Computed values

(2×1)-reconstructed Si(100) carrying one H on every dimer atom, etch step (*Si)2(*SiH)Si(OH) + HF(g) → (*Si)2SiF(OH) + *SiH2 (HF breaking the Si-Si dimer bond), cell area 1.18 nm² by r2SCAN+rVV10 (remark: not checked against measurements) -> initial-state adsorption energy E$_{ads}$ (negative values indicate binding) -0.54 eV, reaction energy with the separated reactants as the zero of energy -1.59 eV